According to DFT-r2SCAN, Rb2Pt3S4 (Fmmm) has an energy of formation of -0.86 eV per atom. According to PBE0, Cs2PtF6 (P-3m1) has an energy of formation of -2.30 eV per atom. At the r2SCAN+rVV10 level, PbCdI₃ (P3̄m1, trigonal) shows an energy of formation of -0.62 eV per atom. At the DFT-r2SCAN level, Cu₄Zn₂Sc₂S₇ (P3m1, trigonal) shows an energy of formation of -1.06 eV per atom. At the DFT-PBE level, LaYNi₃ (R3̄m, rhombohedral) shows an energy of formation of -0.32 eV per atom. When Ba(OH)2 (phase not stated) is measured, the formation enthalpy is -225.5 kcal/mol (298 K). At the r2SCAN+rVV10 level, Ba(OH)₂ (Pnma, orthorhombic) shows an energy of formation of -1.96 eV per atom. Experimentally, PoO2 (Fm-3m) has a formation enthalpy of -60 kcal/mol, or -0.867 eV/atom (298 K). At the DFT-r2SCAN level, PoO₂ (Fm3̄m, cubic) shows an energy of formation of -1.02 eV per atom. At the r2SCAN+rVV10 level, Tl₃ErBr₆ (C2, monoclinic) shows an energy of formation of -1.40 eV per atom. According to DFT-PBEsol, K2H2TeO5 (P-1) has an energy of formation of -1.38 eV per atom. According to DFT-r2SCAN, TbNi2BeB5 (Imm2) has an energy of formation of -0.33 eV per atom. According to DFT-r2SCAN, ZnRh₂Se₄ (Fd3̄m, cubic) has an energy of formation of -0.60 eV per atom. According to r2SCAN+rVV10, Ba₂P₂S₆ (P2₁/c, monoclinic) has an energy of formation of -1.40 eV per atom. According to DFT-r2SCAN, Ba3AgSbO6 (R-3c) has an energy of formation of -2.28 eV per atom. According to r2SCAN+rVV10, Ba₂ScAgSi₂ (P4̄m2, tetragonal) has an energy of formation of -0.53 eV per atom. At the r2SCAN+rVV10 level, Rb₂ZnSnTe₄ (I4̄2m, tetragonal) shows an energy of formation of -0.78 eV per atom. At the r2SCAN+rVV10 level, Li₂PbF₆ (R3̄, rhombohedral) shows an energy of formation of -2.57 eV per atom. At the r2SCAN+rVV10 level, Mg(IO₃)₂ (P2₁, monoclinic) shows an energy of formation of -1.04 eV per atom. At the r2SCAN+rVV10 level, double perovskite Cs₂NaYBr₆ shows an energy of formation of -2.11 eV per atom. At the DFT-r2SCAN level, LuPt₃B (P4mm, tetragonal) shows an energy of formation of -0.98 eV per atom. At the r2SCAN+rVV10 level, RhSn (Pm3̄m, cubic) shows an energy of formation of -0.34 eV per atom. At the r2SCAN+rVV10 level, Th2TlC2Te2 (P21/c) shows an energy of formation of -0.83 eV per atom. At the r2SCAN+rVV10 level, LaRhP (I4₁md, tetragonal) shows an energy of formation of -1.40 eV per atom. According to DFT-r2SCAN, CsTaO₃ (Pbcm, orthorhombic) has an energy of formation of -2.69 eV per atom. According to r2SCAN+rVV10, antiperovskite Na₃OI has an energy of formation of -1.44 eV per atom.